DFT results

peracetic acid/HF-mediated oxidation of the Ge-Ge bond of GeH(GeH3)(OH)-GeH3 (cluster model for Ge) in water, 3 more explicit waters, c(etchant) = 1 mol/L, etchant preassembled, oxidation in multiple steps
functional: ωB97M-V/SMD//B3LYP-D4
remark: this method missed its lab check; the vibrations don't confirm a saddle
electronic energy change from the isolated reactants to the first TS (germanium–oxygen bond formation and hydrogen transfer): -13.7 kJ mol⁻¹

Si-C bond cleavage of the SiF3-CF3 cluster by F⁻ in aqueous solution (pristine or plasma-exposed low-k film model), 3 additional explicit H₂O, etchant at 1 mol L⁻¹, associative reaction path
functional: ωB97M-V/SMD//B3LYP-D4
remark: this method missed its lab check; no saddle was found, so a constrained structure stands in for it
electronic energy of the first transition state (Si-F bond formation) relative to the separated reactants: -24.2 kJ mol⁻¹